First-principles data

crystal & system & theory & remark & thermodynamically stable charge state for all Fermi levels in the Si$_{0.75}$Ge$_{0.25}$ gap [e] \\
\hline
a Si dangling bond (backed by three O) with As in place of the Si near the interface of SiO2 on Si0.75Ge0.25(001) strained to Si & 3.6 Å into the amorphous SiO2 from interface 2 & DFT-r2SCAN & one site in one model; shallow levels aren't counted & 0.00 \\